Calculated properties

Cu2AgSn3Sb3 in R3, No. 146 | rVV10 | formation energy: 0.09 eV/atom